DFT results

[HSE06] AgSnF6 [P-1]: calculated minimum vertical gap between the valence and conduction bands = 2.98 eV, calculated band gap in the presence of spin-orbit coupling = 2.87 eV
[HSE06] Rb3W2O8 [P-1]: calculated minimum vertical gap between the valence and conduction bands = 4.81 eV